r²SCAN gives germanium incorporated on the gallium sublattice in LaAuGa₂ [R-3m] (sublattice concentration 1/16) an energy of substitution of 0.0 eV.

rVV10 gives Sb substituting for Se (next to 1 Mo and 2 Ti) in TiMo3Se3Te5 [P1] (1 in 6) (remark: doubtful: it relaxed to a cell whose proportions differ from the given one's by over 8%) an energy of substitution of 2.0 eV.

MS-PBEl predicts that molybdenum incorporated on the tungsten sublattice in WFeCo₂ [P4/mmm] (sublattice concentration 1/8) (remark: doubtful: it includes the strain energy of another functional's geometry) has an energy of substitution of 0.2 eV.

SOGGA11 predicts that Be substituting for Zn in ZnSnSb2 [I-42d] (1 in 8) (remark: doubtful: it includes the strain energy of another functional's geometry) has an energy of substitution of -0.1 eV.

HSE predicts that indium incorporated on the germanium sublattice in TaNbGe [Pnma] (sublattice concentration 1/8) (remark: doubtful: it includes the strain energy of another functional's geometry) has an energy of substitution of 2.2 eV.

r2SCAN+D4 predicts that tellurium incorporated on the selenium sublattice (site 3 of 4) in AuPSe₄ [P-1] (sublattice concentration 1/24) (remark: doubtful: it includes the strain energy of another functional's geometry) has an energy of substitution of 0.4 eV.

r2SCAN+SOC gives Ti substituting for Zr in Hf3Zr2Ge3 [P63/mcm] (1 in 8) (remark: doubtful: it includes the strain energy of another functional's geometry) an energy of substitution of 0.0 eV.

r2SCAN+rVV10+SOC gives silicon incorporated on the antimony sublattice (site 1 of 3) in Ga₇P₄Sb₃ [Cm] (sublattice concentration 1/9) (remark: doubtful: it includes the strain energy of another functional's geometry) an energy of substitution of 0.2 eV.

SOGGA gives gold incorporated on the magnesium sublattice (site 5 of 7) in Mg₁₄ZrAl [Amm2] (sublattice concentration 1/28) an energy of substitution of -1.1 eV.

MACE-MPA-0 (machine-learned potential) predicts that tungsten incorporated on the tantalum sublattice in TaS₂ [R-3m] (sublattice concentration 1/8) (remark: doubtful: it includes the strain energy of another functional's geometry) has an energy of substitution of 1.3 eV.

GGA-PBEsol gives barium incorporated on the lanthanum sublattice in LaNi₂O₄ [C2/c] (sublattice concentration 1/4) (remark: doubtful: the cell isn't fully relaxed) an energy of substitution of 2.9 eV.

HSE predicts that chromium incorporated on the niobium sublattice in Nb₂Cu₃Si [P6₃/mmc] (sublattice concentration 1/12) has an energy of substitution of 0.2 eV.

HSE predicts that silicon incorporated on the gallium sublattice in Sc₃Rh₄Ga [R-3m] (sublattice concentration 1/4) has an energy of substitution of 0.2 eV.

r2SCAN+D3(BJ)-ATM predicts that arsenic incorporated on the oxygen sublattice in Ca₃SiO [Imma] (sublattice concentration 1/6) has an energy of substitution of 6.9 eV.

HSE predicts that Pb substituting for Ga in Cr2GaC MAX phase [P63/mmc] (1 in 8) (remark: doubtful: the cells may be in different spin or electronic states, so their differences needn't come from the stated change) has an energy of substitution of -8.7 eV.

r²SCAN gives magnesium incorporated on the titanium sublattice (site 2 of 4) in Ti₇CuAl₆ [P2/m] (sublattice concentration 1/14) an energy of substitution of 0.9 eV.

GGA-PBEsol predicts that titanium incorporated on the scandium sublattice (site 3 of 4) in Sc₄GaAl₂N₇ [Cm] (sublattice concentration 1/12) has an energy of substitution of 0.4 eV.

LDA predicts that Bi substituting for Te (site 2 of 3) in Cd2Zn2SeTe3 [P3m1] (1 in 12) (remark: doubtful: it includes the strain energy of another functional's geometry) has an energy of substitution of 1.6 eV.

GGA-PBEsol predicts that Au substituting for Pt (next to 8 Co and 4 Pt) in Co4Pt5 [I4/mmm] (1 in 15) has an energy of substitution of 0.5 eV.

r2SCAN+rVV10 predicts that phosphorus incorporated on the oxygen sublattice (next to 1 Ru) in K2NiF4-type Sr₂RuO₄ (sublattice concentration 1/20) has an energy of substitution of 5.6 eV.

MS-PBEl gives fluorine incorporated on the oxygen sublattice (site 2 of 10) in TaNb₃O₁₀ [P1] (sublattice concentration 1/20) (remark: doubtful: it includes the strain energy of another functional's geometry) an energy of substitution of -0.4 eV.

GGA-PBEsol predicts that ruthenium incorporated on the rhodium sublattice in WRh₃ [P6₃/mmc] (sublattice concentration 1/18) has an energy of substitution of 0.1 eV.

GGA-PBEsol gives silver incorporated on the zinc sublattice in ScPt₆Zn [P4/mmm] (sublattice concentration 1/4) an energy of substitution of 1.7 eV.

r2SCAN+SOC gives W substituting for Mo (next to 9 Ge) in TaMo3Ge7Si [Pm] (1 in 6) (remark: doubtful: it includes the strain energy of another functional's geometry) an energy of substitution of 0.7 eV.

HSE gives rhenium incorporated on the manganese sublattice in In₂CuMnS₄ [I-42m] (sublattice concentration 1/4) (remark: doubtful: it includes the strain energy of another functional's geometry) an energy of substitution of 3.4 eV.

GGA-PBEsol gives silicon incorporated on the antimony sublattice (next to 3 Al and 1 Ga) in Ga₅Al₃Sb₈ [Cmm2] (sublattice concentration 1/16) an energy of substitution of 0.9 eV.

PET-OMat-S (machine-learned potential) gives lead incorporated on the gold sublattice in AcAuAsH [P3m1] (sublattice concentration 1/8) an energy of substitution of 2.4 eV.

GGA-PBEsol predicts that arsenic incorporated on the sulfur sublattice in Na₂CoS₂ [Ibam] (sublattice concentration 1/12) has an energy of substitution of 1.2 eV.

PET-OMat-S (machine-learned potential) gives Cr substituting for W in W4Mo5 [I4/mmm] (1 in 12) an energy of substitution of 0.4 eV.

GAM predicts that P substituting for N (next to 3 Sc and 3 Ti) in Sc2Ti2N3 [P-1] (1 in 15) (remark: doubtful: it includes the strain energy of another functional's geometry) has an energy of substitution of 2.3 eV.

WC predicts that Zr substituting for La in La2Cu2O5 [P42/m] (1 in 8) (remark: doubtful: it includes the strain energy of another functional's geometry) has an energy of substitution of -0.1 eV.

PET-OMat-S+D3(BJ) (machine-learned potential) gives indium incorporated on the gallium sublattice (next to 4 As) in Ga₃Al₃P₄As₂ [P-4m2] (sublattice concentration 1/12) an energy of substitution of 0.5 eV.